- a-GaZnO (Ga:Zn = 1:1), Ga atom (bonded to 4 O at 1.81 to 1.92 Å) (the 3rd highest in coupling of 6 such), sample 3, generated by quenching, no defect introduced: HSE06 on r²SCAN geometries (remark: such values missed their lab check; a learned potential made the glass) quadrupole coupling C_Q of ⁷¹Ga -12.9 MHz
- a-GaZnO (Ga:Zn = 5:1), Ga atom (bonded to 4 O; 3.53 Å from the defect) at interstitial H (charge +1; as a hydroxyl; nearest metals Ga at 2.5 Å, Ga at 2.6 Å, Ga at 3.1 Å, Ga at 3.4 Å and Ga at 3.5 Å): HSE06 on r²SCAN geometries (remark: such values missed their lab check; a learned potential made the glass) quadrupole coupling C_Q of ⁷¹Ga -17.9 MHz
- amorphous In-Ga oxide (In:Ga = 1:2), Ga atom (bonded to 5 O and 1 H; to 5 O without the defect; 1.87 Å from the defect) at interstitial H (charge -1; as H on metal; nearest metals Ga at 1.7 Å, Ga at 1.9 Å, In at 3.3 Å, Ga at 3.4 Å and Ga at 3.4 Å): LAK on r²SCAN geometries (remark: such values missed their lab check; a learned potential made the glass; usually not the lowest form at this charge) quadrupole coupling C_Q of ⁷¹Ga -11.5 MHz
- a-GaZnO (Ga:Zn = 2:1), Ga atom (bonded to 4 O; 3.76 Å from the defect) at interstitial H (charge +1; as a hydroxyl; nearest metals Ga at 2.3 Å, Ga at 2.4 Å, Ga at 2.6 Å, Ga at 3.3 Å and Ga at 3.3 Å): r2SCAN meta-GGA (remark: such values missed their lab check; a learned potential made the glass; the sign means little, as η is near 1) quadrupole coupling C_Q of ⁷¹Ga -16.6 MHz, field-gradient asymmetry η 0.99
- Ga2O3 with an amorphous structure, Ga atom (bonded to 4 O; 3.98 Å from the defect) at interstitial H (charge -1; as H on metal; nearest metals Ga at 1.6 Å, Ga at 2.0 Å, Ga at 3.1 Å, Ga at 3.6 Å and Ga at 3.6 Å): LAK on r²SCAN geometries (remark: such values missed their lab check; a learned potential made the glass; usually not the lowest form at this charge) quadrupole coupling C_Q of ⁷¹Ga -11.6 MHz
- a-InGaO (In:Ga = 1:5), Ga atom (bonded to 4 O; 3.64 Å from the defect) at an O vacancy holding one H (charge +1; as H on metal; the missing O was bonded to 3 Ga; nearest metals Ga at 1.8 Å, Ga at 1.9 Å, Ga at 2.2 Å, Ga at 3.6 Å and Ga at 3.8 Å): HSE06 on r²SCAN geometries (remark: such values missed their lab check; a learned potential made the glass) quadrupole coupling C_Q of ⁷¹Ga -21.0 MHz
- a-InGaO (In:Ga = 2:1), Ga atom (bonded to 4 O at 1.81 to 1.90 Å), sample 6, generated by quenching, no defect introduced: r2SCAN meta-GGA (remark: such values missed their lab check; a learned potential made the glass) quadrupole coupling C_Q of ⁷¹Ga 19.4 MHz, field-gradient asymmetry η 0.87
- a-InGaZnO (In:Ga:Zn = 2:3:1), Ga atom (bonded to 5 O; 3.84 Å from the defect) at an O vacancy holding one H (charge -1; as H on metal; the missing O was bonded to 1 In, 1 Ga and 1 Zn; nearest metals In at 1.8 Å, Zn at 2.1 Å, Ga at 2.3 Å, In at 3.2 Å and In at 3.3 Å): HSE06 on r²SCAN geometries (remark: such values missed their lab check; a learned potential made the glass; it may ionize in a larger cell; metals trap two of the electrons, and in HSE06 such forms are almost never as stable as charge +1; includes a lasting rearrangement of the glass) quadrupole coupling C_Q of ⁷¹Ga -12.3 MHz